With DFT-HSE06, we obtain for In₂Pb₂STe₄ (space group P-3m1) a calculated E_g (direct) of 0.907 eV.